Calculated properties

Crystal	Symmetry	Functional	Result
Cu2Ag3Au2	Cmmm	DFT (r2SCAN)	states at the Fermi level 0.27 per eV per atom
AgCu₄F₇	Imm2, orthorhombic	DFT (r2SCAN)	bulk over shear modulus 2.93; longitudinal sound speed 3.93 km/s; transverse sound speed 1.91 km/s; mean sound speed 2.14 km/s; Debye temperature 275 K; minimum lattice thermal conductivity 0.80 W/(m K)
Hg₂CdSeS₂	Cmc2₁, orthorhombic	r2SCAN+rVV10	shear modulus 13.6 GPa; Young's modulus 37.9 GPa; Poisson ratio 0.39; density 6.86 g/cm³; hydrostatic bulk modulus 58.7 GPa; universal anisotropy index 0.24
pyrite-type osmium dioxide	-	DFT (r2SCAN)	elastic constant (C11) 526 GPa; elastic constant (C12) 248 GPa; elastic constant (C44) 195 GPa